Simulation summary

At the MS-B86bl level, a (11-20) slab of V3Mo2 (R-3m, rhombohedral) (4.2-Å-thick slab) shows a calculated VBM–CBM gap of 0.00 eV. At the HSE06 level, MnTiF6 (Fm-3m) shows a calculated VBM–CBM gap of 3.98 eV. According to r2SCAN+SOC, a (11-20) slab of W3MoC4 (P-6m2, hexagonal) (5.8-Å-thick slab) has a calculated VBM–CBM gap of 0.00 eV. At the LDA level, the (110) surface of Ba5Ga2Bi5 (C2/m) (9.0 Å film) shows a calculated VBM–CBM gap of 0.00 eV. According to HSE06, a (0 1 0) slab of BaCuBiSe3 (P21/m, monoclinic) (10.4-Å-thick slab) has a calculated VBM–CBM gap of 1.61 eV. At the HSE06 level, Al8N2P4SbAs (Amm2, orthorhombic) shows a calculated VBM–CBM gap of 0.00 eV. According to HSE06, a (1 1 0) slab of V3Rh2 (I4/mmm, tetragonal) (8.3-Å-thick slab) has a calculated VBM–CBM gap of 0.00 eV. According to HSE06, a (101) film of Y5RuAg4 (about 10 Å thick (on the ordered crystal's own axes), with Zn for the outermost Ag) has a calculated VBM–CBM gap of 0.00 eV. According to HISS, a (0 1 0) slab of Hf3Rh2CuGaAl2 (Amm2, orthorhombic) (12.4-Å-thick slab) has a calculated VBM–CBM gap of 0.00 eV. At the r2SCAN+D4 level, a (0 0 1) slab of LaSbO4 (C2/c, monoclinic) (4.1-Å-thick slab) shows a calculated VBM–CBM gap of 2.81 eV. At the PBEsol+DMFT level, a sheet of TaMoS4 (Pmma, orthorhombic) (thickness 1 layer) shows a calculated VBM–CBM gap of 0.00 eV. According to PBEsol, Y3RuAu2 (P4/mmm) has a calculated VBM–CBM gap of 0.00 eV.